DFT results

crystal	case	functional	remark	integrated IR absorption intensity per cell, polarised along the surface normal [km/mol]
α-cristobalite SiO2(101) with 4.9 single silanols per nm²	band of the symmetric C-H stretch of CH3 bonded to N (5 modes per cell) at the reacting site after the step La-O-H* + Hf(NMe2)4 → La-O-Hf(NMe2)3* + HNMe2 (earlier: LaCp3 binds at O-H and loses Cp as CpH, then H2O replaces the grafted group's Cp with OH, releasing CpH (twice)), 1.6 nm² cell	r2SCAN+rVV10	not checked against measurements; other bonds also changed, which the equation doesn't show; the product may have lower forms	97